{"compound": "loss of one H atom from adsorbed SiHF to the surface, forming SiF* and H*, on Si-terminated MoSi2(112) in the tetragonal phase", "method": "r2SCAN+rVV10//rev-vdW-DF2", "remark": "not checked against measurements; the surface itself rearranges", "ΔrE for separately adsorbed species [eV]": -0.15}